First-principles data

With r²SCAN+rVV10, we obtain for trigonal PaLiNaCl6 (P-31c) a VBM offset between the two spin channels of 3.07 eV and an onset of opposite-spin states above the bottom of the conduction band of 0.33 eV.
Calculations on Ca4Mn3AlO10 (Pm) with r²SCAN+U yield a VBM offset between the two spin channels of 0.12 eV and an onset of opposite-spin states above the bottom of the conduction band of 0.22 eV.